Simulation summary

Nb4 Si5 V2 (Ibam) by r²SCAN -> formation energy per atom -0.68 eV/atom
Ba1 Bi1 Ca1 La1 O6 (P42/nnm) by r²SCANh -> formation energy per atom -2.60 eV/atom
6H hexagonal perovskite Ba3SrTa2O9 by HSE06 -> formation energy per atom -3.09 eV/atom
As1 Cu1 Ge1 Te1 (Pca21) by r²SCAN -> formation energy per atom -0.07 eV/atom
Ca2 Cu1 P3 Zn2 (P63/mmc) by r²SCAN -> formation energy per atom -0.91 eV/atom
Sb1 Te4 Th5 (P4/mmm) by r²SCAN+rVV10 -> formation energy per atom -1.23 eV/atom
Ag1 O2 (P42/mnm) by r²SCAN -> formation energy per atom 0.27 eV/atom
Pt2 Sn1 Y1 (P63/mmc) by r²SCAN -> formation energy per atom -1.08 eV/atom
Ni1 Re3 (P63/mmc) by r²SCAN+rVV10 -> formation energy per atom -0.12 eV/atom
Sr3MgTa2O9 (P-3m1) by HSE06 -> formation energy per atom -3.11 eV/atom
β-zirconium nitride bromide by r²SCAN+D4 -> formation energy per atom -1.95 eV/atom
Fe3 Mg4 O48 P16 Sn1 (P-1) by r²SCAN+U -> formation energy per atom -2.46 eV/atom